Calculated properties

compound & system & functional & result \\
\hline
gaseous P(SiMe3)Cl2 & name: dichloro(trimethylsilyl)phosphine & ωB97M-V//ωB97X-D3(BJ) & change in the cation's energy on relaxing from the neutral's geometry -0.59 eV \\
gaseous SbH(iPr)2 & name: hydridodiisopropylantimony & ωB97M-V//ωB97X-D3(BJ) & change in the cation's energy on relaxing from the neutral's geometry -0.46 eV \\
gaseous GeMe3(dmp) & name: (3-dimethylaminopropyl)trimethylgermane & ωB97M-V//ωB97X-D3(BJ) & change in the cation's energy on relaxing from the neutral's geometry (the cation is rearranged) -0.96 eV \\
gaseous Fe(dmbd)(CO)3 & name: tricarbonyl(2,3-dimethylbutadiene)iron & ωB97M-V//ωB97X-D3(BJ) & change in the cation's energy on relaxing from the neutral's geometry -0.68 eV \\